Task: estimate the DFT-HSE06 result for trigonal ordered Al0.5In0.5CuO2 (P-3m1, No. 164).
Answer: calculated bandgap energy 1.98 eV